First-principles data

polar orthorhombic (Pca21) ZrO2 with Ce on 6.25% of the cation sites, (111) film at 0% biaxial strain, one quasi-random Zr30Ce2O64 cell by r²SCAN (remark: not checked against measurements) -> mean static permittivity (at fixed strain) 27.3, static permittivity normal to the film (at fixed strain) 27.5, mean optical permittivity 5.16, static permittivity along the long axis a (at fixed strain) 22.9, static permittivity along b (at fixed strain) 29.3, static permittivity along the polar axis c (at fixed strain) 29.7
one Cr atom on free-standing monolayer 1T-TiS2 with one S vacancy in the upper face by HSE06+rVV10 on r2SCAN+rVV10 geometries (remark: the same calculation in r2SCAN+rVV10 missed its lab check; a site away from the opening is lower) -> binding energy (at its deepest site, against the free atom, positive if bound) 2.73 eV, energy relative to an adatom on the pristine sheet (at its deepest site) 0.00 eV
amorphous InGaZnO4 with a low mass density of 5.24 g cm⁻³, In atom (bonded to 6 O at 2.06 to 2.40 Å), quenched sample no. 3, free of defects by r²SCAN (remark: such values missed their lab check, which had only other elements; a learned potential made the glass) -> quadrupole coupling C_Q of ¹¹⁵In -129 MHz, field-gradient asymmetry η 0.47
alpha-quartz SiO2 [P3221], interstitial Cu, charge 0, spin 1/2, about C2 symmetry, nucleus: Si with 4 O at 1.64 to 1.71 Å and 1 Cu at 2.33 Å, 2.33 Å from the atom with the most spin by HSE06 (remark: this charge is never the stable one) -> net spin on the atom (in its Voronoi cell) 0.191 electrons, net s spin on the atom (in its PAW sphere) 0.027 electrons, net p spin on the atom (in its PAW sphere) 0.045 electrons, net d spin on the atom (in its PAW sphere) 0.021 electrons
bare β-Si3N4 (0001) surface, C atom (bonded to H and 2 C, and to N of the surface) of intact adsorbed RuCp2, θ = 0.67 nm⁻² by PBEsol ΔSCF on r2SCAN+rVV10 geometries (remark: not checked against measurements; the surface is metastable, as it has a lower form; partly dissociated, with a bond stretched by over 18%) -> core-level C 1s binding-energy shift (relative to C bonded to H, 2 C and Ru in gaseous RuCp2) 1.34 eV
the aqueous cleavage of the Si-N bond of Si(CH2SiH3)(OH)2-NHSiH3 (a cluster model of SiCN) by HF, 3 further explicit waters, etchant at 1 mol/L, associative path by ωB97M-V/C-PCM//B3LYP-D4 (remark: this method missed its lab check) -> Gibbs energy of the reactant complex relative to the separated reactants (25 °C) 35.4 kJ/mol, Gibbs energy of the first transition state relative to the separated reactants (Si-F forms, 25 °C) 59.3 kJ/mol, Gibbs energy of the intermediate relative to the separated reactants (adduct, 25 °C) -4.0 kJ/mol, Gibbs energy of the second transition state relative to the separated reactants (Si-N breaks, 25 °C) -4.7 kJ/mol, Gibbs energy of the product complex relative to the separated reactants (25 °C) -30.5 kJ/mol
LaRuGe [P4/nmm], r2SCAN structure by r2SCAN + spin-orbit coupling + Boltzmann transport with a constant mean free path (remark: the same calculation in r2SCAN missed its lab check) -> apparent carrier density from the size of the mean Hall coefficient at 295 K 3.72 ×10²² cm⁻³, Hall mobility at 295 K per nm of mean free path 1.02 cm²/(V s)
single H atom inserted into amorphous TiSi, in one cell, at the highest saddle of the easiest endless path, with nearby atoms Si 1.72, Ti 1.78, Ti 1.80 Å away by r²SCAN (remark: a learned potential made the glass) -> Bader charge of H -0.75 e, rough partial volume of H 3.7 Å³, largest displacement of a host atom (one of Si) 0.30 Å
clean Ru(0001) surface, bis(cyclopentadienyl)ruthenium adsorbed on a full inhibitor layer of butylphosphonic acid (bound by BuPO3H2 → PC4H10O3* + ½ H2; 5.7 per nm²), cell footprint 1.57 nm² by transition-state theory on rev-vdW-DF2//r2SCAN+rVV10 (remark: not checked against measurements; the reference layer relaxed to a lower form; with estimated vibrations) -> Arrhenius activation energy of molecular desorption (250 °C) 0.49 eV, log10 of the rate constant of molecular desorption in s⁻¹ (150 °C) 10.4, log10 of the rate constant of molecular desorption in s⁻¹ (250 °C) 11.6, log10 of the rate constant of molecular desorption in s⁻¹ (350 °C) 12.3
CNH2 adsorbed on the Si-terminated NiSi2(111) surface by rev-vdW-DF2 -> shortest bond from adsorbate C to surface Si 1.95 Å, shortest bond from adsorbate C to surface Ni 2.33 Å, C-N bond length within the adsorbate 1.36 Å, N-H bond length within the adsorbate 1.02 Å
bare Mo(110) surface, ordered monolayer of the thiol C12H10S (R-SH → RS* + ½ H2, R = biphenyl-4-yl), surface density 3.58 molecules per nm², 1 in each cell by r2SCAN+rVV10 on rev-vdW-DF2 geometries (remark: this kind of calculation missed its lab check; such changes were mostly too negative) -> change in work function on coating -1.28 eV
the aqueous cleavage of the Si-O bond of Si(OSiH3)F2-OSiH3 (a cluster model of SiO2) by HF2⁻, 3 further explicit waters, etchant at 1 mol/L, associative path by B3LYP-D4/C-PCM (remark: this method missed its lab check) -> Gibbs energy rise at 25 °C (between the two points that set ωB97M-V's barrier) 50.5 kJ/mol
Ce(Hf) substitutional point defect at the 180° domain wall with (100) wall plane in FE orthorhombic Pca2_1 HfO2, tetragonal mode in phase across the wall, in-register polar layers, 0 charge state, defect position (0, 0, 0) in nonpolar parent cell units, one defect every 51 Å² of wall by r2SCAN+rVV10 -> shortest bond of Ce (at its best place at the wall) 2.13 Å, Bader charge of Ce (at its best place at the wall) 2.41 e, shortest bond of Ce (in its preferred domain) 2.11 Å, Bader charge of Ce (in its preferred domain) 2.41 e
gas-phase dissociative ionization e⁻ + ZrMeF → ZrMe + F⁺ + 2 e⁻ by ωB97M-V//ωB97X-D3(BJ) (remark: not checked against measurements; a ground state's spin is unsure) -> thermochemical threshold energy at 0 K 24.08 eV
AlF3 adsorbed on the Al-terminated Al3Ta(110) surface by detailed balance with unit sticking on rev-vdW-DF2 (remark: this method missed its lab check on binding energies) -> log10 of the desorption rate constant in s⁻¹ (200 °C) -8.0, log10 of the desorption rate constant in s⁻¹ (300 °C) -3.7, log10 of the desorption rate constant in s⁻¹ (400 °C) -0.7
gaseous AlCl2(OH)⁻, doublet, anion of: dichloro(hydroxo)aluminium by ωB97X-D3(BJ) -> Hirshfeld charge on the Al atom 0.12 e, least positive Hirshfeld charge on one Cl atom -0.39 e, most positive Hirshfeld charge on one Cl atom -0.38 e, Hirshfeld charge on the hydroxo ligand -0.36 e, Hirshfeld spin population on the Al atom 0.78, lowest Hirshfeld spin population on one Cl atom 0.07
gaseous [GaMeCl2]2 by PBE0-D3(BJ) -> Ga-C distance (centre to ligand) 1.929 Å, shortest Ga-Cl distance (centre to ligand) 2.132 Å, longest Ga-Cl distance (centre to ligand) 2.356 Å, intrinsic atomic orbital charge on the central Ga 0.79 e, Bader charge on the central Ga 1.51 e, distance between the two central atoms 3.254 Å
gaseous phenol, C atom (bonded to H and 2 C; the 3rd highest in binding energy of 3 such), isolated molecule by PBEsol ΔSCF on r2SCAN+rVV10 geometries -> core-level C 1s binding energy (from the vacuum level, calibrated to one measured line) 290.12 eV, core-level C 1s binding-energy shift (relative to C bonded to 4 H in gaseous CH4) -0.72 eV
the gas-phase dissociative electron attachment e⁻ + P(CF3)2 → P(CF3)⁻ + CF3 by ωB97M-V//ωB97X-D3(BJ) (remark: not checked against measurements) -> thermochemical threshold energy at 0 K 1.00 eV
Au [Fm-3m], Ag on Au's site at the intrinsic stacking fault on (111), relative to its site in the bulk by PBEsol on rescaled r2SCAN geometries (VASP) (remark: not checked against measurements) -> site energy (1.2 Å from the fault's middle, in hexagonal stacking) 0.004 eV, site energy (3.6 Å from the fault's middle, in cubic stacking) 0.002 eV
Hf0.5Zr0.5O2:Mg (Pca2₁, 3.12% cation-site substitution, 1.56% of O sites vacant for charge balance), film constrained in plane to the (111) net of the polar phase, biaxially strained by +1%, own lowest-energy orientation, alloy modeled by one Zr16Hf15MgO63 SQS by r²SCAN (remark: not checked against measurements) -> shortest edge of the pseudocubic cell 5.075 Å, middle edge of the pseudocubic cell 5.102 Å, longest edge of the pseudocubic cell 5.284 Å
bare C54-TiSi2(001), surface Si atom (bonded to 2 Si and 4 Ti, and to O and Mo of the adsorbate; 0.2 Å below the adsorbate-free surface's top heavy atom) beside reacted MoO2Cl2 (split into ClMoO2 (on Si and Ti) and Cl (on Ti)), coverage 0.64 per nm² by PBEsol ΔSCF on r2SCAN+rVV10 geometries (remark: its lab check passed, but had no case like this; the thin slab distorts; the surface is metastable, as it has a lower form; other products may be lower) -> core-level Si 2p3/2 binding energy (from the Fermi level, calibrated to one measured line) 99.67 eV, core-level Si 2p3/2 binding-energy shift (relative to the substrate's own line) 0.51 eV
c-indium sesquioxide, point defect Ca_In, ground-state structure at each charge state q by r²SCAN (remark: not checked against measurements) -> lowest principal value of the elastic dipole (positive if it expands the crystal) (charge -1, Fermi level at the valence band top) 4.9 eV, middle principal value of the elastic dipole (positive if it expands the crystal) (charge -1, Fermi level at the valence band top) 5.8 eV, highest principal value of the elastic dipole (positive if it expands the crystal) (charge -1, Fermi level at the valence band top) 5.8 eV
dissociation of adsorbed NO into adsorbed N and O on Si-terminated TaSi2(10-12) by RPBE//rev-vdW-DF2 (remark: the surface itself rearranges) -> activation barrier from the adsorbed reactant 0.24 eV
gas-phase ion-pair formation e⁻ + SbMe2(SMe) → SbMe2⁺ + SMe⁻ + e⁻ by r2SCAN-D4//ωB97X-D3(BJ) (remark: not checked against measurements) -> thermochemical threshold energy at 0 K 8.36 eV
H_i in a-In-Ga-O (In:Ga = 1:5), site with 1 Ga neighbours, averaged over 8 sites by HSE06 (remark: a learned potential made the glass; not checked against measurements; a larger cell would probably lower r2SCAN's barrier at some sites) -> lowest single-hop barrier (charge -1, from H on metal to a hydroxyl) 1.43 eV
interstitial O in amorphous Ga2O3, at a site where it rests at charge 0 as a peroxide ion, with O bonded to Ga at 1.88 Å, Ga at 2.08 Å, and O bonded to Ga at 1.88 Å, Ga at 2.01 Å by HSE06 (remark: a learned potential made the glass; not checked against measurements, and a related check on crystals missed; one site in one model) -> transition level above valence band (0/-2) 1.76 eV
the aqueous reaction Si(OH)2(CH3)(NHSiH3) + H3PO4 → Si(OH)2(CH3)(OP(O)(OH)2) + SiH3(NH2), undissociated molecules at 1 mol/L in pure water, no explicit solvent by r2SCAN-D4/SMD//B3LYP-D4 (remark: checked against only a few measurements) -> Gibbs energy of reaction at 25 °C -38.9 kJ/mol
amorphous Al2O3 surface bearing 7.2 OH groups per nm², Mo(CO)6 adsorbed on a full inhibitor layer of ethanol (bound by EtOH + OH* → C2H5O* + H2O; 5.4 per nm²), at a gas pressure of 10 Pa, in a 1.11 nm² simulation cell by transition-state theory on optB88-vdW//r2SCAN+rVV10 (remark: not checked against measurements; one patch of a glass that a learned potential made; the slab has a lower form; with estimated vibrations) -> log10 of the equilibrium fractional coverage by the intact molecule, ignoring reactions (250 °C) -6.0
single Na atom on free-standing graphene with a mono-H-terminated divacancy (4 rim atoms, one H each) by r2SCAN+rVV10 (remark: this method missed its lab check) -> binding energy (at its deepest site, against the free atom, positive if bound) 1.03 eV, energy relative to the free atom (at the transition state for passing through) 1.01 eV, energy relative to bulk Na (at its deepest site) 0.10 eV, energy relative to bulk Na (at the transition state for passing through) 2.14 eV, energy relative to an adatom on the pristine sheet (at its deepest site) -0.10 eV, energy relative to an adatom on the pristine sheet (at the transition state for passing through) 1.93 eV
amorphous oxide with a metal composition of In:Ga:Zn = 4:2:3, O atom (bonded to 2 In, 1 Ga and 1 Zn; 3.81 Å from the defect) at interstitial H (charge +1; as a hydroxyl; nearest metals Ga at 2.5 Å, In at 2.5 Å, In at 2.6 Å, Ga at 2.7 Å and In at 2.8 Å) by HSE06 on r2SCAN geometries (remark: such values missed their lab check; a learned potential made the glass) -> quadrupole coupling C_Q of ¹⁷O 2.72 MHz
hexagonal carborundum [P6_3mc], Si-site Ti impurity at the basal 90° Shockley partial dislocation with C core, 4H polytype, Burgers vector 1/3⟨1-100⟩, line along ⟨11-20⟩, glide plane (0001), core structure: glide set, with the double-period reconstruction, one defect per 12.3 Å of line by r²SCAN (remark: not checked against measurements) -> transition level above the bulk valence band (0/-2, at the core) 1.87 eV